Computed values

Q: What does r²SCAN give for Ni substituting for Hf (Ni_Hf) in HfSi2 (C2/c, No. 15) (substituted fraction x = 1/10)?
A: The density of states N(E) averaged over approximately EF ± 0.4 eV is 0.225 states/eV per atom.

Task: estimate the r2SCAN+D3(BJ)+SOC result for Zr substituting for Ti (Zr_Ti) (next to 1 Ru) in RuTaTi4 (C2/m, No. 12) (substituted fraction x = 1/24).
Answer: density of states N(E) averaged over approximately EF ± 0.4 eV 1.074 states/eV per atom

Task: estimate the LDA result for PdHfSb (Pnma, No. 62).
Answer: density of states N(E) averaged over approximately EF ± 0.4 eV 0.441 states/eV per atom

Q: What does r2SCAN+SOC give for Li substituting for Zn (Li_Zn) (site 2 of 3) in AlZn4Au3Sr2 (C222, No. 21) (substituted fraction x = 1/12)?
A: The density of states N(E) averaged over approximately EF ± 0.4 eV is 0.409 states/eV per atom.

Task: estimate the WC result for Sn2Ag5 (P-1, No. 2).
Answer: density of states N(E) averaged over approximately EF ± 0.4 eV 0.311 states/eV per atom

Task: estimate the LDA (VWN) result for Cu substituting for Nb (Cu_Nb) in rocksalt NbC (Fm-3m, No. 225) (substituted fraction x = 1/16).
Answer: density of states N(E) averaged over approximately EF ± 0.4 eV 0.413 states/eV per atom

Task: estimate the HSE06 result for AlPtNb6 (Pm-3, No. 200).
Answer: density of states N(E) averaged over approximately EF ± 0.4 eV 0.997 states/eV per atom

Q: What does SCAN give for N substituting for C (N_C) (next to 4 Si) in GeSi2C2Sn (Pmm2, No. 25) (substituted fraction x = 1/8)?
A: The density of states N(E) averaged over approximately EF ± 0.4 eV is 0.179 states/eV per atom.